First-principles data

compound; case; functional; result
TS2 for Sc–O bond cleavage in ScCl₂(H₂O)-OSc(OH)₂(H₂O) (Sc₂O₃ cluster model) by aqueous HF₂⁻; "3 further explicit waters, etchant at 1 mol/L, a path on which the metal first binds the new group; at this point: Sc-F forms"; ωB97M-V/SMD//B3LYP-D4; "Sc–O(leaving group) Wiberg bond index 0.48; IAO charge on the central Sc atom 1.22 e; IAO charge on the leaving O -0.82 e; Wiberg bond index of the forming Sc–F bond 0.04"
the first transition state in the aqueous cleavage of the Sc-O bond of Sc(OH)2(H2O)-OSc(OH)2(H2O) (a cluster model of Sc2O3) by H2O2 (keeping its O-O bond); "3 further explicit waters, etchant at 1 mol/L, a path on which the metal first binds the new group; at this point: Sc-O forms"; ωB97M-V/SMD//B3LYP-D4; "Sc–O(leaving group) Wiberg bond index 0.43; IAO charge on the central Sc atom 1.36 e; Wiberg bond index of the forming Sc–O bond 0.12"
transition state 3 in the aqueous-phase Sc–O scission of the Sc₂O₃ model cluster Sc(OH)F(H₂O)-OSc(OH)₂(H₂O) by H₃PO₄; "3 further explicit waters, etchant at 1 mol/L, a path on which the metal first binds the new group; at this point: Sc-O breaks"; ωB97M-V/SMD//B3LYP-D4; "Sc–O(leaving group) Wiberg bond index 0.12; IAO charge on the leaving O -0.84 e"
first saddle point for aqueous H₂O₂ cleaving the Sc-O bond of ScF₂(H₂O)-OSc(OH)₂(H₂O) (cluster model for Sc₂O₃), with the O-O bond of H₂O₂ unbroken; "3 further explicit waters, etchant at 1 mol/L, a path on which the metal first binds the new group; at this point: Sc-O forms"; ωB97M-V/SMD//B3LYP-D4; "Sc–O(leaving group) Wiberg bond index 0.45; IAO charge on the central Sc atom 1.44 e; IAO charge on the leaving O -0.85 e; Wiberg bond index of the forming Sc–O bond 0.10"
second intermediate in the aqueous cleavage of the Sc-O bond of Sc(OH)2(H2O)-OSi(OH)3 (a cluster model of a silicate of Sc) by HCl; "3 further explicit waters, etchant at 1 mol/L, its parts already together, a path on which the metal first binds the new group; at this point: with the bond whole and a new group other than water on the metal"; ωB97M-V/SMD//B3LYP-D4; "Sc–O(leaving group) Wiberg bond index 0.24; IAO charge on the central Sc atom 1.26 e; IAO charge on the leaving O -0.87 e; Wiberg bond index of the newly formed Sc–Cl bond 0.60"
TS1 structure for attack of H₃PO₄ on Sc(OH)₂(H₂O)-OSc(OH)₂(H₂O) (a molecular model of Sc₂O₃) leading to Sc–O cleavage in water; "3 further explicit waters, etchant at 1 mol/L, a path on which the metal first binds the new group; at this point: Sc-O forms"; ωB97M-V/SMD//B3LYP-D4; Wiberg bond index of the forming Sc–O bond 0.10